{"formula": "reaction HfCp2(NH)* → HfCp2* + NH* on Hf/N-terminated HfN(100)", "xc": "rev-vdW-DF2", "remark": "the barrier may be far too high, as the path may not begin at the reactant's lowest pose", "hafnium-nitrogen distance in the activated complex (bond being broken) [Å]": 3.23, "rigid-slab imaginary frequency at the first-order saddle point, given as a positive number [cm⁻¹]": 187, "net Bader charge of the adsorbate at the transition state [e]": -0.93, "zero-point vibrational energy correction to the forward reaction barrier [eV]": 0.08}